Simulation summary

- Li2LuYO4 (space group P21/m): DFT-PBEsol average linear CTE at 300 K from full quasi-harmonic PBEsol calculations 10.4 ppm/K, fraction of the positive contribution to thermal expansion canceled by modes with negative Grüneisen parameters at 300 K (PBEsol) 0.0 %
- SrCrO4 (space group P6222): PBEsol, fully quasi-harmonic average linear CTE at 300 K from full quasi-harmonic PBEsol calculations 9.0 ppm/K
- PtCu3Zn4 (space group I4/mmm): PBEsol, fully quasi-harmonic average linear CTE at 300 K from full quasi-harmonic PBEsol calculations 16.4 ppm/K
- dolomite-type SrSn(BO3)2 (space group R-3): PBEsol, fully quasi-harmonic average linear CTE at 300 K from full quasi-harmonic PBEsol calculations 4.7 ppm/K
- calcite-type LuBO3: PBEsol, fully quasi-harmonic average linear CTE at 300 K from full quasi-harmonic PBEsol calculations 3.6 ppm/K [measured: linear thermal expansion coefficient = 1.5 10⁻⁶/K (calcite, along a)]
- Lu2ZnZrO6 (space group Cmc21): DFT-PBEsol average linear CTE at 300 K from full quasi-harmonic PBEsol calculations 8.5 ppm/K, fraction of the positive contribution to thermal expansion canceled by modes with negative Grüneisen parameters at 300 K (PBEsol) 0.0 %
- CaMg9O10 (space group Pmmm): PBEsol, fully quasi-harmonic average linear CTE at 300 K from full quasi-harmonic PBEsol calculations 12.9 ppm/K
- CsCuS (space group Cmcm): DFT-PBEsol average linear CTE at 300 K from full quasi-harmonic PBEsol calculations 35.4 ppm/K, degree of compensation of positive thermal expansion by NTE modes at T = 300 K, calculated with PBEsol 0.0 %
- Ba2B7O8N3 (space group C2): PBEsol, fully quasi-harmonic average linear CTE at 300 K from full quasi-harmonic PBEsol calculations 9.6 ppm/K
- LiBO2 (space group P21/c): DFT-PBEsol average linear CTE at 300 K from full quasi-harmonic PBEsol calculations 17.2 ppm/K, fraction of the positive contribution to thermal expansion canceled by modes with negative Grüneisen parameters at 300 K (PBEsol) 5 %
- Th2Ir2In (space group P4/mbm): DFT-PBEsol average linear CTE at 300 K from full quasi-harmonic PBEsol calculations 10.6 ppm/K, degree of compensation of positive thermal expansion by NTE modes at T = 300 K, calculated with PBEsol 1 %
- CsCd3ScS5 (space group R3m): PBEsol, fully quasi-harmonic average linear CTE at 300 K from full quasi-harmonic PBEsol calculations 10.1 ppm/K
- Li5Te2Br (space group P3m1): DFT-PBEsol average linear CTE at 300 K from full quasi-harmonic PBEsol calculations 29.8 ppm/K, degree of compensation of positive thermal expansion by NTE modes at T = 300 K, calculated with PBEsol 4 %
- La2CdAl3 (space group R-3m): DFT-PBEsol average linear CTE at 300 K from full quasi-harmonic PBEsol calculations 14.7 ppm/K, degree of compensation of positive thermal expansion by NTE modes at T = 300 K, calculated with PBEsol 0.0 %
- Tl2YCuTe3 (space group P63/mmc): DFT-PBEsol average linear CTE at 300 K from full quasi-harmonic PBEsol calculations 19.6 ppm/K, degree of compensation of positive thermal expansion by NTE modes at T = 300 K, calculated with PBEsol 3 %
- PbLu2Se4 (space group Cmc21): DFT-PBEsol average linear CTE at 300 K from full quasi-harmonic PBEsol calculations 12.7 ppm/K, fraction of the positive contribution to thermal expansion canceled by modes with negative Grüneisen parameters at 300 K (PBEsol) 1 %
- TlAgCdSe2 (space group P2/m): DFT-PBEsol average linear CTE at 300 K from full quasi-harmonic PBEsol calculations 33.5 ppm/K, degree of compensation of positive thermal expansion by NTE modes at T = 300 K, calculated with PBEsol 3 %
- Sc2Ti2B5C (space group P-3m1): DFT-PBEsol average linear CTE at 300 K from full quasi-harmonic PBEsol calculations 5.3 ppm/K, degree of compensation of positive thermal expansion by NTE modes at T = 300 K, calculated with PBEsol 0.0 %
- LuPa2Sc2Pt5 (space group Cmcm): DFT-PBEsol average linear CTE at 300 K from full quasi-harmonic PBEsol calculations 9.0 ppm/K, degree of compensation of positive thermal expansion by NTE modes at T = 300 K, calculated with PBEsol 6 %
- GdCrB4 (space group Cmmm): DFT-PBEsol average linear CTE at 300 K from full quasi-harmonic PBEsol calculations 5.6 ppm/K, fraction of the positive contribution to thermal expansion canceled by modes with negative Grüneisen parameters at 300 K (PBEsol) 0.0 %
- KAcPoTe (space group P-6m2): PBEsol, fully quasi-harmonic average linear CTE at 300 K from full quasi-harmonic PBEsol calculations 22.0 ppm/K
- RbSrBi (space group P4/nmm): DFT-PBEsol average linear CTE at 300 K from full quasi-harmonic PBEsol calculations 24.5 ppm/K, fraction of the positive contribution to thermal expansion canceled by modes with negative Grüneisen parameters at 300 K (PBEsol) 0.0 %
- Th5Pt2In4 (space group Pbam): DFT-PBEsol average linear CTE at 300 K from full quasi-harmonic PBEsol calculations 10.4 ppm/K, fraction of the positive contribution to thermal expansion canceled by modes with negative Grüneisen parameters at 300 K (PBEsol) 1 %